| compound | symmetry | system | theory | average volume per atom [A^3/atom] |
|---|---|---|---|---|
| yttrium platinum telluride (Y2PtTe) | R3m, No. 160 | - | r2SCAN+SOC | 27.4 |
| KLuSe2 | P-3m1 | - | rev-vdW-DF2 | 28.0 |
| Hf2SSe2Te | P3m1 | +1.5% uniaxial strain along [11-20] | rev-vdW-DF2 | 25.9 |
| LaRhAu2 intermetallic | I4/mmm, No. 139 | - | mBEEF | 19.3 |
| barium silver gold phosphide (Ba2AgAuP2) | P-6m2, No. 187 | - | r2SCAN | 26.0 |
| Sn3ZrS7Se | P3m1, No. 156 | - | rVV10 | 23.9 |
| CdMgSi2P4 | I-4, No. 82 | (001) plane strained biaxially by +1.2% | PBEsol | 21.0 |
| palladium indium antimonide (Pd6InSb) | P-6m2, No. 187 | - | r2SCAN | 16.1 |